DFT results

compound; case; method; remark; lower principal strain of the bottom electrode to fit the film (positive if tensile) [%]; higher principal strain of the bottom electrode to fit the film (positive if tensile) [%]; lower principal strain of the top electrode to fit the film (positive if tensile) [%]; higher principal strain of the top electrode to fit the film (positive if tensile) [%]
shorted capacitor of tetragonal (P4mm) BaTiO3 (001) on SrO-ended SrRuO3(001) and under TiN(001); 17 cation planes thick, ending in TiO2, cubic perovskite SrRuO3 and rock-salt TiN strained to fit the film, abrupt single-domain model; r2SCAN+rVV10; not checked against measurements; 1.2; 1.2; -6.1; -6.1